Calculated properties

Calculations on one impact of a neutral 25 eV Ar atom on bare Si(111), with adatoms and rest atoms (2×2) (normal incidence, impact parameter 1.28 Å to Si (1.3 Å below the top) and 1.35 Å to another Si (1.8 Å below the top), slab at 0 K, at the instant of peak force on the projectile) with PBEsol on r2SCAN geometries (remark: not checked against measurements; one trajectory, not a mean) yield a potential energy (relative to the slab at rest and the projectile far away) of 9.13 eV.